Calculated properties

crystal, system, method, remark, result
Si solute at the Σ13(320)[001] symmetric tilt grain boundary of fcc Cu, "substitutional at Cu site, 4.34 solute atoms/nm²", PBEsol + Landauer transport, the same calculation in r2SCAN missed its lab check on pure metals' clean boundaries; may not be converged, additional specific resistance due to the solute 0.2 fΩ m²; specific resistance 0.316 fΩ m²; average probability of electron reflection 26.9 %; G/A (Landauer) 0.8521 ×10¹⁵ S/m²
Cl at the Σ11 (113)[1-10] symmetric tilt grain boundary in fcc Ir, "substituting for Ir, 8.16 solute atoms per nm²", LAK + Landauer transport, the same calculation in r2SCAN missed its lab check on pure metals' clean boundaries; the solute changed the boundary's structure; the solute may have parted the grains; may not be converged, additional specific resistance due to the solute 1.01 fΩ m²; specific resistance 1.31 fΩ m²; average probability of electron reflection 72.4 %; G/A (Landauer) 0.5537 ×10¹⁵ S/m²
bicrystal of bcc Mo with interstitial C at the asymmetric Σ33 33.6° boundary (-2 -13 5)∥(-3 -3 2), "stability rank 8 (of 76 sites, from the most stable down) by ML interatomic potential, 0.72 solute atoms per nm² of area", LAK + Landauer transport, the same calculation in r2SCAN missed its lab check on pure metals' clean boundaries, additional specific resistance due to the solute -0.003 fΩ m²; specific resistance 0.884 fΩ m²; mean electron reflection probability for incidence from the (-2 -13 5) grain 51.2 %; mean electron reflection probability for incidence from the (-3 -3 2) grain 50.6 %; G/A (Landauer) 0.5758 ×10¹⁵ S/m²
C at the (20-21)[1-210] symmetric tilt boundary in hexagonal close-packed Ru, "interstitial dopant, areal concentration 4.18×10¹⁸ m⁻²", PBEsol + Landauer transport, the same calculation in r2SCAN missed its lab check on pure metals' clean boundaries; may not be converged, additional specific resistance due to the solute 0.046 fΩ m²; specific resistance 0.518 fΩ m²; average probability of electron reflection 43.7 %; G/A (Landauer) 0.8425 ×10¹⁵ S/m²